Os4ZnAl6Si [P21], (10-1) surface
functional: r2SCAN meta-GGA
remark: may be polar
surface energy: 2.16 J/m2

lithium beryllium gallium selenide LiBe2GaSe4 [I-4], (102) surface
functional: r2SCAN meta-GGA
surface energy: 0.48 J/m2

lithium tantalum nitride Li7Ta11N16 [P2/m]
functional: r2SCAN meta-GGA
bulk modulus: 208 GPa

cadmium beryllium telluride CdBeTe2 [I-42d]
functional: r2SCAN meta-GGA
magnetic moment: 0.00 μB/atom